Simulation summary

Task: estimate the ωB97M-V//ωB97X-D3(BJ) result for the dissociation of gas-phase SOBr2⁺ into SOBr⁺ and Br (remark: not checked against measurements).
Answer: D(0 K) 0.65 eV

Task: estimate the r2SCAN on HSE06 geometries result for Cl on C's site in C in Fd-3m (charge 0, spin 3/2, about C2v symmetry, nucleus: C with 3 C at 1.48 to 1.49 Å and 1 Cl at 2.05 Å, with the most spin, mean of 2 alike) (remark: the ground state is unsure).
Answer: atomic spin population (Voronoi partitioning) 0.579 electrons

Q: What does r2SCAN+rVV10 give for wurtzite GaN alloyed with Y at 8.33% of the cation sites ((0001) film, +1% biaxial strain, one Ga44Y4N48 SQS, single-domain) (remark: not checked against measurements)?
A: The elastic constant C11 is 308 GPa, the elastic constant C12 is 124 GPa, the elastic constant C13 is 104 GPa, the elastic constant C33 is 317 GPa and the elastic constant C44 is 89 GPa.

Q: What does r2SCAN give for F on C's site in 4H-SiC in P63mc (4H polytype, charge -1, on the C site with 4 Si at 1.88 to 1.90 Å) (remark: such values missed their lab check)?
A: The initial-state C 1s BE shift vs. pristine bulk (one atom at 2.6 Å from the defect center, lower-valued of 2 distinct environments there) is -0.47 eV, the mean C 1s BE shift vs. defect-free bulk in the initial-state approximation (2 atoms 2.6 Å from the defect centre, higher-valued of 2 groups at this distance) is -0.30 eV, the initial-state ΔBE(C 1s) vs. defect-free crystal (single atom at r = 2.9 Å from defect center) is 0.10 eV, the initial-state ΔBE(C 1s) vs. defect-free crystal (single atom at r = 3.0 Å from defect center) is 0.06 eV, the initial-state ΔBE(C 1s) vs. defect-free crystal (single atom at r = 3.1 Å from defect center) is 0.05 eV and the initial-state ΔBE(C 1s) vs. defect-free crystal (single atom at r = 3.2 Å from defect center) is -0.38 eV.

Q: What does HSE06 give for substitutional F_O in the a-Al2O3-based stack between W(110) electrodes, O excess 6.2 nm⁻² (N = 8.8×10¹³ cm⁻², 1.8 Å from the electrode's outermost plane at interface 1, site with 1 Al and 3 W bonds) (remark: one site in one model; the defect moves or rebonds away from this site; not checked against measurements)?
A: The defect formation energy for electrons exchanged with the electrode Fermi level, with respect to F2 and O2 molecules is 0.46 eV.

Q: What does harmonic transition-state theory on optB88-vdW//rev-vdW-DF2 give for CH2CCHCH* -> CH2CCHC* + H* on PtSi(011) with Si termination, in the b < a < c setting (remark: the same calculation in rev-vdW-DF2 missed its lab check on barriers)?
A: The base-10 logarithm of the forward reaction rate constant in s⁻¹ at 200 °C is -11.0, the base-10 logarithm of the forward reaction rate constant in s⁻¹ at 300 °C is -6.8, the base-10 logarithm of the forward reaction rate constant in s⁻¹ at 400 °C is -3.8 and the log₁₀(k_−1/s⁻¹), reverse step, per site with θ = 1 for each reacting adsorbate, T = 300 °C is 2.8.

Q: What does transition-state theory on optB88-vdW//r2SCAN+rVV10 give for the reaction O-H* + Ta(NMe2)5 → O-Ta(NMe2)4* + HNMe2 (Ta(NMe2)5 = pentakis(dimethylamido)tantalum) at a full inhibitor layer of bis(dimethylamino)dimethylsilane (bound by SiMe2(NMe2)2 + H* → SiC4H12N* + C2H7N; 2.1 per nm²), less one molecule per cell, on amorphous SiO2 with 4.1×10¹⁴ OH/cm² (in-plane cell area 1.45 nm², pressure of the gas 10 Pa) (remark: not checked against measurements; one patch of a glass that a learned potential made; the reference layer relaxed to a lower form; the slab has a lower form; with estimated vibrations)?
A: The Arrhenius activation energy at 250 °C, relative to the adsorbed state is 0.38 eV, the log10 of the rate constant from the adsorbed state in s⁻¹ at 250 °C is 10.7, the log10(k_rev/s⁻¹) at 250 °C is 11.9 and the log10 γ (γ = reaction probability per collision) at 250 °C is 0.0.

Task: estimate the HSE06 result for a Si dangling bond (backed by three C) with added NH2 near the interface of SiO2 on the polar faces of 4H-SiC (in the 4H-SiC, 0.8 Å away from interface 1 with SiO2, Si face (0001)) (remark: one site in one model; the site was built around H, so may be tight; a lower structure may be missing; the passivant also bonds to other atoms; not checked against measurements).
Answer: passivation reaction energy (negative if exothermic) exchanging atoms with N2 molecules and H2 molecules (Fermi level at mid-gap of 4H-SiC) -1.79 eV and passivation reaction energy (negative if exothermic) from NH3, releasing 1/2 H2 (Fermi level at mid-gap of 4H-SiC) -0.68 eV

Task: estimate the transition-state theory on rev-vdW-DF2//r2SCAN+rVV10 result for the reaction [C5H7O2]* + HfCpCl3 → Cl* + [C5H7O2]Hf(C5H5)Cl2* (HfCpCl3 = trichloro(cyclopentadienyl)hafnium) at a full inhibitor layer of acetylacetone (enol) (bound by Hacac → C5H7O2* + ½ H2; 2.7 per nm²) on W(110) (clean surface) (in-plane cell area 1.48 nm², pressure of the gas 10 Pa) (remark: not checked against measurements; from a constrained structure, not a true saddle; the product can fall back, so it assumes a further step that takes 1 s; with estimated vibrations).
Answer: log10 of the site-normalized net reaction rate in s⁻¹ at 150 °C, with competing channels neglected -20.2, log10 of the site-normalized net reaction rate in s⁻¹ at 250 °C, with competing channels neglected -17.3 and log10 of the site-normalized net reaction rate in s⁻¹ at 350 °C, with competing channels neglected -16.8

Task: estimate the RPBE result for tantalum nitride in P-6m2, hexagonal (WC structure, uniaxial tensile stress along [0001] superimposed on a constant 4 GPa hydrostatic pressure, stress and strain measured from the pressurized state).
Answer: true stress in tension at 15% strain 80.4 GPa

Q: What does r2SCAN+rVV10 give for the reaction GeH4(g) + H* → GeH3* + H2(g) (exchange with a surface group; the molecule's Ge atom gives one of its own H atoms to the leaving group, and takes the surface's) at a surface Ge atom on H-terminated Ge(110) (A = 1.36 nm² per surface cell)?
A: The ΔZPE_ads before reaction is 0.02 eV and the ΔZPE of reaction (separated reactants → separated products) is -0.10 eV.

Q: What does optB88-vdW//rev-vdW-DF2 give for CH2N(CH2)CHC* -> CH2N(CH)CHC* + H* on δ-Ni2Si(100) with Ni termination, in the b < a < c setting (remark: not checked against measurements)?
A: The surface reaction energy ΔE, each adsorbate in its own cell is 0.63 eV.

Q: What does ωB97M-V/C-PCM//B3LYP-D4 give for the HF-aided breaking of the Si-Si bond by H2O under aqueous conditions in silicon modeled as the cluster Si(SiH3)(OH)2-SiH3 (with 3 extra explicit water molecules and 1 M etchant, via an associative route other than the lowest route identified) (remark: this method missed its lab check)?
A: The effective activation Gibbs energy at 25 °C (maximum rise above the lowest preceding minimum, reactants included) is 112.5 kJ/mol.

Q: What does RPBE give for Mg in I4/mmm (remark: not checked against measurements; the lattice has imaginary phonons at 295 K in one or more functionals)?
A: The ballistic conductance per unit area across the (001) plane is 0.823 ×10¹⁵ S/m², the ballistic conductance per unit area across the (100) plane is 0.868 ×10¹⁵ S/m², the ballistic conductance per unit area across the (110) plane is 0.877 ×10¹⁵ S/m², the ballistic conductance per unit area across the (101) plane is 0.864 ×10¹⁵ S/m², the ballistic conductance per unit area across the (111) plane is 0.878 ×10¹⁵ S/m² and the orientation-averaged ballistic conductance per unit area is 0.872 ×10¹⁵ S/m².

Q: What does HSE06 give for a pair made of a sulfur substitutional and a boron substitutional in silicon (S = 1/2 center, net charge 0, symmetry ~C3v) (remark: probably depends on the cell's size)?
A: The total spin population on the B atoms is 0.29 electrons, the total spin population on the S atoms is 0.03 electrons and the total spin population on the Si atoms is 0.69 electrons.

Task: estimate the PBEsol on r2SCAN geometries result for an isolated Na atom dissolved in compacted a-SiO2 (q = +1, mean over supercells) (remark: not checked against measurements; the glass is a bond-switching model).
Answer: barrier for 10 Å migration out of its deepest site 0.92 eV

Task: estimate the DD-PBE0 on HSE06 geometries result for a copper dopant on a titanium site in rutile titanium dioxide (charge -1, spin 1, about D2h symmetry, nucleus: Ti with 6 O at 1.90 to 1.99 Å, 2.92 Å from the atom with the most spin, mean of 2 alike) (remark: hardly checked against measurements for such a metal).
Answer: ⁴⁷Ti isotropic hyperfine coupling constant 0.82 MHz and ⁴⁷Ti anisotropic hyperfine coupling b (A∥ = a + 2b) 0.18 MHz

Task: estimate the rev-vdW-DF2 result for the formation of Co(TMEDA)Cl* and AlClI3* from Co(TMEDA)Cl2* and AlI3* over Al/Co-terminated CoAl(110) (tmeda: tetramethylethylenediamine) (remark: this method missed its lab check; an adsorbate has partly split; only an estimate, as no saddle converged; further bonds break past the saddle).
Answer: barrier height from the separately adsorbed reactants 0.22 eV

Q: What does r2SCAN+rVV10 give for a free-standing fluorite (Fm-3m) CeO2(110) slab with 12 cation layers (uncovered surfaces) (remark: not checked against measurements)?
A: The average metal–oxygen bond distance for surface O bonded to 3 cations is 2.31 Å and the mean net Bader charge of surface O coordinated to 3 metal atoms is -1.16 e.

Q: What does LAK on r2SCAN geometries give for an O atom (bonded to 2 Ga and 2 Zn at 1.87 to 2.17 Å) in a-In–Ga–Zn–O with cation ratio In:Ga:Zn = 1:2:1 (sample 2, generated by quenching, no defect introduced) (remark: such values missed their lab check; a learned potential made the glass)?
A: The nuclear quadrupole coupling constant C_Q of ¹⁷O is 2.88 MHz.

Q: What does LDA give for Zn/Si co-doped rocksalt GaN with 25% Zn and 25% Si on the cation sites (fully relaxed, single Ga24Zn12Si12N48 SQS) (remark: the same calculation in r2SCAN+rVV10 missed its lab check)?
A: The energy relative to the wurtzite phase is 752.8 meV per formula unit.

Q: What does HSE06 give for a tellurium dopant on an oxygen site in monoclinic gallium oxide (oxygen site having 3 gallium neighbours, mean distance 1.91 Å, excess of spin-up over spin-down worth 0 μB at charge +2 and 1 μB at charge +1) (remark: a lower electronic state was found; one charge is never the lowest (negative U); the host also self-traps holes; such energies were too low in their lab check)?
A: The photon energy of vertical emission on hole capture at charge +1, if radiative is 0.53 eV and the vertical hole photoionization energy of the defect in charge state +2 is 4.11 eV.

Task: estimate the optB88-vdW//rev-vdW-DF2 result for CH3CCC(CH3)O* on Al/Ni-terminated NiAl(110) (remark: the same calculation in rev-vdW-DF2 missed its lab check on binding energies).
Answer: ΔG of adsorption at 200 °C and a pressure of 10 Pa, harmonic adsorbate model -1.10 eV, ΔG of adsorption at 300 °C and a pressure of 10 Pa, harmonic adsorbate model -0.78 eV and ΔG of adsorption at 400 °C and a pressure of 10 Pa, harmonic adsorbate model -0.47 eV

Q: What does r2SCAN+rVV10 give for the reaction Hf* + 4 F* + 2 SiBr4(g) → Hf vacancy + HfF2Br2(g) + 2 SiFBr3(g) at a top Hf atom (originally bonded to 5 F and 1 O) on a-HfO2 with an areal fluorine density of 6.7×10¹⁴ cm⁻² (surface area of 1.19 nm² per cell) (remark: this method missed its lab check on which materials etch; one patch of a glass that a learned potential made; the surface is metastable, as it has a lower form)?
A: The overall reaction energy per removed atom is 3.58 eV.

Task: estimate the rev-vdW-DF2 result for solid Zn2(C9H18NS2)4 (C9H18NS2 has SMILES CCCCN(CCCC)C(=S)[S-]) (P21/c molecular crystal, primitive cell of 4 formula units, disorder represented by an ordered model).
Answer: ρ_calc 1.352 g/cm³ and unique-axis lattice constant 16.280 Å

Task: estimate the scalar-relativistic r2SCAN result for a neutral Cs atom interacting with a neutral La atom in vacuum (lowest-energy state found, ratio of the interatomic potential to the unscreened nuclear repulsion) (remark: not checked against measurements; r2SCAN's free La atom has a configuration that isn't the lowest in CCSD(T)).
Answer: screening function at an interatomic distance of 2 Å 0.000529, screening function at an interatomic distance of 2.2 Å 0.000279, screening function at an interatomic distance of 2.4 Å 0.000134, screening function at an interatomic distance of 2.6 Å 5.25e-05, screening function at an interatomic distance of 2.8 Å 7.12e-06 and screening function at an interatomic distance of 3 Å -1.72e-05

Task: estimate the r2SCAN+rVV10 result for lanthanum- and silicon-doped Pca2_1 ZrO2 with the two dopants on 6.25% and 3.12% of the cation sites respectively and 1.56% of the O sites vacant for charge compensation (fully relaxed, single Zr29La2SiO63 SQS).
Answer: volume per cation 34.59 Å^3 and average anion off-centering along the polar direction, relative to the fluorite sites 0.223 Å

Q: What does r2SCAN on HSE06 geometries give for a pair made of a hydrogen interstitial and a hydrogen interstitial in ordered Hf0.5Zr0.5O2 in Pc, monoclinic (polar orthorhombic phase, Hf and Zr in alternate (001) planes, charge -1, spin 1/2, about C1 symmetry, nucleus: Hf with 7 O at 2.06 to 2.24 Å, 6.36 Å from the atom with the most spin, mean of 2 alike) (remark: hardly checked against measurements for such a metal; this charge is never the stable one; the isotropic part lacks core polarization)?
A: The isotropic hyperfine coupling constant of ¹⁷⁷Hf is 16.3 MHz and the ¹⁷⁷Hf dipolar HFC A_dip (A∥ = A_iso + 2A_dip) is 0.44 MHz.

Task: estimate the PBEsol on r2SCAN+rVV10 geometries result for perovskite CaTiO3 with 6 Ca replaced by La and 6 Ti by Al in a supercell of 8 formula units (one quasi-random cell, stress-free, space group Amm2, pseudocubic axes a ≤ b ≤ c) (remark: not checked against measurements).
Answer: average Born effective charge of Al along the a axis 2.93 e, average Al Born charge Z* parallel to b 3.21 e, average Born effective charge of Al along the c axis 3.21 e, average Born effective charge of Ti along the a axis 6.63 e, average Ti Born charge Z* parallel to b 5.19 e and average Born effective charge of Ti along the c axis 5.19 e

Task: estimate the LDA result for Ce-doped anatase TiO2 (4 Ce replacing Ti per 8 f.u.) (one special quasirandom structure, stress-free) (remark: the same calculation in r2SCAN+rVV10 missed its lab check; the rutile cell is partly reconstructed; the anatase cell is probably only metastable; the anatase cell is partly reconstructed; these methods wrongly put other TiO2 phases below rutile).
Answer: ΔE vs. rutile -137.9 meV per formula unit

Q: What does CCSD(T)//ωB97X-D3(BJ) give for the reaction HSCH2CH2SH(g) + e⁻ → CH2SH⁺(g) + CH2SH(g) + 2e⁻ (parent molecule: 1,2-ethanedithiol) (remark: not checked against measurements)?
A: The thermochemical reaction threshold ΔE(0 K) is 10.81 eV.

Task: estimate the r2SCAN result for 4H-SiC (P63mc) with As on 6.25% of the Si sites (3.0×10²¹ cm⁻³) (periodic array of neutral dopants, site beside 4 C (quasi-cubic), at the undoped r2SCAN lattice, site symmetry 3m, no spin-orbit coupling) (remark: not checked against measurements; another form is close in energy, and other methods may prefer it).
Answer: ΔE of the lowest split CBM level (doped minus undoped) -0.151 eV, unfolded spectral weight of the lowest component of the split conduction band minimum 83 %, doping-induced energy shift of the second level from the bottom of the split CB edge manifold 0.072 eV and spectral weight of the second-lowest CBM-derived level 11 %